DFT results

Crystal	Space group	System	Functional	Remark	Solution energy (without zero-point energy) [eV]	Solution energy (with zero-point energy) [eV]
TiAl3	I4/mmm	P bound to the Ti vacancy, P with 3 Ti and 9 Al neighbors, one Al leaving its site to form the antisite Al_Ti, incl. vacancy formation, μ_P from PH3 consumed and H2 released, μ_Ti from pure Ti	r2SCAN	not checked against measurements	1.96	1.76